Calculated properties

| Formula | Symmetry | System | Theory | Remark | Result |
|---|---|---|---|---|---|
| silver manganese oxide (AgMnO₄) | No. 14 | native silver interstitial | r2SCAN with HSE06 band edges | - | number of unpaired spins in charge state +1 0.00; number of unpaired spins in charge state 0 1 |
| K₃Cd₂SbO₆ | No. 12 | fluorine-on-oxygen substitution, on the 4i (0.27, 0, 0.69) site | r2SCAN with HSE06 band edges | further charges may be stable | number of unpaired spins in charge state +1 0.00; number of unpaired spins in charge state 0 1 |
| strontium lutetium oxide (SrLu₂O₄) | No. 62 | chlorine-on-oxygen substitution, 4c site (0.48, 0.25, 0.28) | r2SCAN with HSE06 band edges | further charges may be stable | number of unpaired spins in charge state +1 0.00; number of unpaired spins in charge state 0 1 |
| elpasolite Cs₂NaScF₆ | - | sodium vacancy | r2SCAN with HSE06 band edges | further charges may be stable | number of unpaired spins in charge state 0 1; number of unpaired spins in charge state -1 0.00 |
| Ba2CaF6 | Immm | La on Ba's site | r2SCAN with HSE06 band edges | further charges may be stable | number of unpaired spins in charge state +1 0.00; number of unpaired spins in charge state 0 1 |
| 2H-WSe₂ | - | aluminum-on-tungsten substitution | r2SCAN+rVV10 with HSE06 band edges | further charges may be stable | number of unpaired spins in charge state 0 1 |
| scandium vanadium oxide (ScVO₄) | No. 63 | fluorine-on-oxygen substitution, on the 8f position with (x, y, z) = (0, 0.24, 0.04) | r2SCAN with HSE06 band edges | further charges may be stable | number of unpaired spins in charge state +1 0.00; number of unpaired spins in charge state 0 1 |
| FePS | P21/c | N on S's site | r2SCAN with HSE06 band edges | - | number of unpaired spins in charge state +1 2; number of unpaired spins in charge state 0 1; number of unpaired spins in charge state -1 0.00 |
| niobium molybdenum oxide (Nb₂MoO₈) | No. 1 | chlorine-on-oxygen substitution, site 1a: 1.0 0.55 0.0 | r2SCAN with HSE06 band edges | further charges may be stable | number of unpaired spins in charge state +1 0.00; number of unpaired spins in charge state 0 1 |
| 2H-WS₂ | No. 194 | lanthanum-on-tungsten substitution | r2SCAN+rVV10 with HSE06 band edges | further charges may be stable | number of unpaired spins in charge state -2 1 |
| zircon-type CaCrO₄ | - | fluorine-on-oxygen substitution | r2SCAN with HSE06 band edges | - | number of unpaired spins in charge state +1 0.00; number of unpaired spins in charge state 0 1 |
| gallium aluminum oxide (GaAlO₃) | No. 155 | chromium-on-gallium substitution | r2SCAN with HSE06 band edges | further charges may be stable | number of unpaired spins in charge state +2 1; number of unpaired spins in charge state +1 2; number of unpaired spins in charge state 0 3; number of unpaired spins in charge state -1 4 |
| SiSe₂ | No. 122 | fluorine-on-selenium substitution | r2SCAN+rVV10 with HSE06 band edges | - | number of unpaired spins in charge state +1 0.00; number of unpaired spins in charge state 0 1; number of unpaired spins in charge state -1 0.00 |
| Cd2BeO3 | Cmc21 | Li on Be's site | r2SCAN with HSE06 band edges | - | number of unpaired spins in charge state +1 0.00; number of unpaired spins in charge state 0 1; number of unpaired spins in charge state -1 0.00 |
| majindeite (Mg₂Mo₃O₈) | - | chromium-on-magnesium substitution, 2b site (1/3, 2/3, 0) | r2SCAN with HSE06 band edges | further charges may be stable | number of unpaired spins in charge state +3 3; number of unpaired spins in charge state +2 2; number of unpaired spins in charge state +1 3; number of unpaired spins in charge state 0 4 |
| 24R-SiC | - | boron-on-carbon substitution, site 3a: 0 0 0.24 | r2SCAN with HSE06 band edges | - | number of unpaired spins in charge state +1 0.00; number of unpaired spins in charge state 0 1; number of unpaired spins in charge state -1 0.00 |
| SrMoO4 | P21/c | N on O's site, site 4e at 0.34 0.6 0.01 | r2SCAN with HSE06 band edges | further charges may be stable | number of unpaired spins in charge state +3 0.00; number of unpaired spins in charge state +2 1; number of unpaired spins in charge state +1 0.00; number of unpaired spins in charge state 0 1; number of unpaired spins in charge state -1 0.00 |
| grossular (Ca₃Al₂Si₃O₁₂) | - | oxygen vacancy | r2SCAN with HSE06 band edges | - | number of unpaired spins in charge state +2 0.00; number of unpaired spins in charge state +1 1; number of unpaired spins in charge state 0 0.00; number of unpaired spins in charge state -1 1 |
| CuGa₂AsTe₂ | No. 119 | vanadium-on-copper substitution | r2SCAN+rVV10 with HSE06 band edges | further charges may be stable | number of unpaired spins in charge state +1 3 |
| h-BN | P63/mmc | C on N's site | r2SCAN+rVV10 with HSE06 band edges | further charges may be stable; The perfect crystal gains by a distortion that a defect or a carrier set off in another calculation, so it is probably unstable at 0 K, and these numbers are for the undistorted form | number of unpaired spins in charge state 0 1; number of unpaired spins in charge state -1 0.00 |
| silver magnesium tin sulfide (Ag₂MgSnS₄) | No. 111 | magnesium antisite on the silver site | r2SCAN with HSE06 band edges | further charges may be stable | number of unpaired spins in charge state +1 0.00; number of unpaired spins in charge state 0 1 |
| Sc₂(CN₂)₃ | No. 167 | silicon-on-nitrogen substitution | r2SCAN with HSE06 band edges | further charges may be stable | number of unpaired spins in charge state +3 0.00; number of unpaired spins in charge state +1 0.00; number of unpaired spins in charge state 0 1; number of unpaired spins in charge state -1 0.00 |
| SrY2O4 | Pnma | O vacancy, site 4c at 0.49 0.25 0.28 | r2SCAN with HSE06 band edges | further charges may be stable | number of unpaired spins in charge state +2 0.00; number of unpaired spins in charge state +1 1; number of unpaired spins in charge state 0 0.00 |
| gamma-Si₃N₄ | - | aluminum-on-silicon substitution, site 8a: 0.12 0.12 0.12 | r2SCAN with HSE06 band edges | - | number of unpaired spins in charge state +1 0.00; number of unpaired spins in charge state 0 1; number of unpaired spins in charge state -1 0.00 |
| calcium magnesium tungsten oxide (Ca₂MgWO₆) | No. 14 | aluminum-on-magnesium substitution | r2SCAN with HSE06 band edges | further charges may be stable | number of unpaired spins in charge state +1 0.00; number of unpaired spins in charge state 0 1 |
| BaAgSeF | No. 129 | fluorine vacancy | r2SCAN with HSE06 band edges | - | number of unpaired spins in charge state +1 0.00; number of unpaired spins in charge state 0 1 |
| C₁₄H₈Cu₂N₆O | No. 15 | chlorine-on-oxygen substitution | r2SCAN+rVV10 with HSE06 band edges | further charges may be stable | number of unpaired spins in charge state 0 1 |
| HgCd3Te4 | I-42m | Te on Cd's site, site 2b at 0 0 0.5 | r2SCAN+rVV10 with HSE06 band edges | - | number of unpaired spins in charge state +2 0.00; number of unpaired spins in charge state +1 1; number of unpaired spins in charge state 0 0.00; number of unpaired spins in charge state -2 0.00 |
| ZrP₂O₇ | No. 58 | aluminum-on-zirconium substitution | r2SCAN with HSE06 band edges | further charges may be stable; The perfect crystal gains by a distortion that a defect or a carrier set off in another calculation, so it is probably unstable at 0 K, and these numbers are for the undistorted form | number of unpaired spins in charge state 0 1; number of unpaired spins in charge state -1 0.00 |
| sodium indium tin sulfide (NaInSnS₄) | No. 82 | indium antisite on the sodium site | r2SCAN+rVV10 with HSE06 band edges | further charges may be stable | number of unpaired spins in charge state +2 0.00; number of unpaired spins in charge state +1 1; number of unpaired spins in charge state 0 0.00 |
| MgMoO4·H2O | P-1 | F on O's site, site 2i at 0.14 0.63 0.83 | r2SCAN with HSE06 band edges | - | number of unpaired spins in charge state +1 0.00; number of unpaired spins in charge state 0 1 |
| BaCaMgAsP | Cmc21 | C on P's site | r2SCAN+rVV10 with HSE06 band edges | - | number of unpaired spins in charge state 0 1; number of unpaired spins in charge state -1 0.00 |